Simulation summary

Task: estimate the r²SCAN+rVV10 result for ScTiNi2Sn2 (space group R3m).
Answer: bulk modulus K 122 GPa

Task: estimate the r2SCAN result for Y2Cu2Sn (space group Cmmm).
Answer: bulk modulus K 79 GPa

Q: What does r²SCAN+rVV10 give for Ag4Sn (space group P21/m)?
A: The bulk modulus K is 101 GPa.

Task: estimate the r2SCAN result for SrZrGe2O7 (space group C2).
Answer: bulk modulus K 119 GPa

Q: What does r²SCAN+U give for SrCa15Cu16O32 (space group I4/mmm)?
A: The bulk modulus K is 135 GPa.

Q: What does r2SCAN give for FeSi23O48 (space group C2)?
A: The bulk modulus K is 38 GPa.

Task: estimate the r²SCAN+rVV10 result for CaB2C2 (space group I4/mcm).
Answer: bulk modulus K 145 GPa

Q: What does r²SCAN+rVV10 give for Mg2CdSe3 (space group I-4m2)?
A: The bulk modulus K is 52 GPa.